First-principles data

According to r2SCAN, orthorhombic BaFeAl<sub>4</sub> in Pmma has a Drude plasma frequency of 2.29 eV, a root mean square (RMS) electron velocity on the Fermi surface of 2.72 ×10⁵ m/s, an interconnect figure of merit ρλ of 28.1 ×10⁻¹⁶ Ω m², a plasma frequency along the direction where it is lowest of 1.41 eV, a largest intraband plasma frequency of 2.66 eV and a product of bulk resistivity and mean free path (ρ<sub>0λ</sub>) along the optimal axis of 20.7 ×10⁻¹⁶ Ω m².